Calculated properties

DFT-r2SCAN gives CrGa2TiV4 (R3m) a bulk elastic modulus of 133 GPa.
r2SCAN+rVV10 gives Co2MoNbS6 (C2/m) a largest atomic magnetic moment of 2.05 μ_B, a volume magnetization μ_0M of 0.00 T, an absolute spin polarisation at the Fermi level of 0.00 % and an E(lowest non-FM order) − E(FM) of -86 meV per magnetic atom.